First-principles data

| Compound | Symmetry | Theory | Atomic volume [Å³ per atom] |
|---|---|---|---|
| GeSi₂O₆ | C2 | DFT-PBE | 13.6 |